Computed values

formula; space group; theory; remark; formation energy from the elements [eV per atom]
ordered Sc0.5Al0.5N; No. 12; DFT-LDA; -; -1.96
Sr2TiSnO6; No. 12; GGA-PBEsol; doubtful: it includes the strain energy of another functional's geometry; -2.80
ScAsO4; No. 82; r2SCAN meta-GGA; doubtful: it includes the strain energy of another functional's geometry; -2.29
Pb3Sn2S5; No. 12; r2SCAN meta-GGA; -; -0.56